[r2SCAN+rVV10] HgBeSe2 (space group I-42d): volume = 22 Å³ per atom